[HISS] CuY3Se6 (space group P-1), +3% [001] uniaxial strain (remark: doubtful): calculated VBM–CBM gap = 0.3 eV